Computed values

Nd3CuGa3 in C2/m by r²SCAN → intraband plasma energy at the r2SCAN level 2.15 eV, 300 K resistivity of 8-nm-wide square nanowires calculated with the r²SCAN functional 133.1 micro-ohm cm, phonon-limited electrical resistivity at 77 K from the Ziman formula 29.81 micro-ohm cm, electron transport lifetime τtr at 300 K (Drude model, r2SCAN) 7.4 fs, temperature coefficient of the phonon-limited resistivity at 300 K in r2SCAN 0.345 % per K, resistivity ratio of the least conductive to the most conductive direction at the r2SCAN level 2.03
PrNiAs in P63/mmc by r²SCAN → intraband plasma energy at the r2SCAN level 2.76 eV, 300 K resistivity of 8-nm-wide square nanowires calculated with the r²SCAN functional 61.3 micro-ohm cm, phonon-limited resistivity at 77 K from the Ziman formula (r2SCAN) 8.79 micro-ohm cm, electron transport lifetime τtr at 300 K (Drude model, r2SCAN) 13.1 fs, temperature coefficient of the phonon-limited resistivity at 300 K 0.354 % per K, resistivity ratio of the least conductive to the most conductive direction at the r2SCAN level 2.32
rhombohedral Sn4P3 in R-3m by the bands' velocities (r2SCAN, with PBEsol's spin-orbit correction) → intraband plasma energy at the r2SCAN level 4.68 eV
tetragonal CaPt2Au4 in I4/mmm by the bands' velocities (r2SCAN, with PBEsol's spin-orbit correction) → intraband plasma energy at the r2SCAN level 4.01 eV
Hf2GaSi in P21/m by r²SCAN → intraband plasma energy at the r2SCAN level 3.98 eV, 300 K resistivity of 8-nm-wide square nanowires calculated with the r²SCAN functional 20.9 micro-ohm cm, phonon-limited resistivity at 77 K from the Ziman formula (r2SCAN) 3.09 micro-ohm cm, electron transport lifetime τtr at 300 K (Drude model, r2SCAN) 15.7 fs, temperature coefficient of the phonon-limited resistivity at 300 K in r2SCAN 0.368 % per K, resistivity anisotropy ρ_max/ρ_min 3.06
Hf4TiN5 in R-3m by the bands' velocities (r2SCAN, with PBEsol's spin-orbit correction) → intraband plasma energy at the r2SCAN level 7.37 eV
Zr6PtSb2 in P-62m by the bands' velocities (r2SCAN, with PBEsol's spin-orbit correction) → intraband plasma energy at the r2SCAN level 3.19 eV
hexagonal CaZnGe in P63/mmc by r²SCAN → intraband plasma energy at the r2SCAN level 2.64 eV, 300 K resistivity of 8-nm-wide square nanowires calculated with the r²SCAN functional 92.5 micro-ohm cm, phonon-limited resistivity at 77 K from the Ziman formula (r2SCAN) 11.58 micro-ohm cm, electron transport lifetime τtr at 300 K (Drude model, r2SCAN) 11.4 fs, temperature coefficient of the phonon-limited resistivity at 300 K 0.352 % per K, resistivity ratio of the least conductive to the most conductive direction at the r2SCAN level 1.63
trigonal Zr8Sn4CN3 in P-3m1 by r²SCAN → intraband plasma energy at the r2SCAN level 4.88 eV, 300 K resistivity of 8-nm-wide square nanowires calculated with the r²SCAN functional 23.6 micro-ohm cm, phonon-limited resistivity at 77 K from the Ziman formula (r2SCAN) 2.87 micro-ohm cm, electron transport lifetime τtr at 300 K (Drude model, r2SCAN) 9.6 fs, temperature coefficient of the phonon-limited resistivity at 300 K 0.392 % per K, resistivity ratio of the least conductive to the most conductive direction at the r2SCAN level 6.12
NdSb2 in Cmce by r²SCAN → intraband plasma energy at the r2SCAN level 3.87 eV, 300 K resistivity of 8-nm-wide square nanowires calculated with the r²SCAN functional 32.1 micro-ohm cm, phonon-limited resistivity at 77 K from the Ziman formula (r2SCAN) 8.50 micro-ohm cm, electron transport lifetime τtr at 300 K (Drude model, r2SCAN) 8.1 fs, temperature coefficient of the phonon-limited resistivity at 300 K in r2SCAN 0.343 % per K, resistivity ratio of the least conductive to the most conductive direction at the r2SCAN level 20.64
tetragonal BaPt3Si in P4mm by the bands' velocities (r2SCAN, with PBEsol's spin-orbit correction) → intraband plasma energy at the r2SCAN level 3.15 eV
orthorhombic La2Pt3Si5 in Ibam by r²SCAN → intraband plasma energy at the r2SCAN level 3.02 eV, 300 K resistivity of 8-nm-wide square nanowires calculated with the r²SCAN functional 58.5 micro-ohm cm, phonon-limited resistivity at 77 K from the Ziman formula (r2SCAN) 6.40 micro-ohm cm, electron transport lifetime τtr at 300 K (Drude model, r2SCAN) 12.2 fs, temperature coefficient of the phonon-limited resistivity at 300 K in r2SCAN 0.380 % per K, resistivity ratio of the least conductive to the most conductive direction at the r2SCAN level 2.73
monoclinic Ta2NbC2 in C2/c by the bands' velocities (r2SCAN, with PBEsol's spin-orbit correction) → intraband plasma energy at the r2SCAN level 4.19 eV
tetragonal LiOsGe4 in I4/mcm by the bands' velocities (r2SCAN, with PBEsol's spin-orbit correction) → intraband plasma energy at the r2SCAN level 3.61 eV
L21 ScCu2Ga by r²SCAN → intraband plasma energy at the r2SCAN level 5.10 eV, 300 K resistivity of 8-nm-wide square nanowires calculated with the r²SCAN functional 28.5 micro-ohm cm, phonon-limited resistivity at 77 K from the Ziman formula (r2SCAN) 3.24 micro-ohm cm, electron transport lifetime τtr at 300 K (Drude model, r2SCAN) 10.7 fs, temperature coefficient of the phonon-limited resistivity at 300 K in r2SCAN 0.355 % per K, resistivity ratio of the least conductive to the most conductive direction at the r2SCAN level 1.00
monoclinic Sr2Ho3Se6 in C2/m by r²SCAN → intraband plasma energy at the r2SCAN level 2.72 eV, 300 K resistivity of 8-nm-wide square nanowires calculated with the r²SCAN functional 78.5 micro-ohm cm, phonon-limited resistivity at 77 K from the Ziman formula (r2SCAN) 6.71 micro-ohm cm, electron transport lifetime τtr at 300 K (Drude model, r2SCAN) 17.7 fs, temperature coefficient of the phonon-limited resistivity at 300 K in r2SCAN 0.353 % per K, resistivity ratio of the least conductive to the most conductive direction at the r2SCAN level 1.21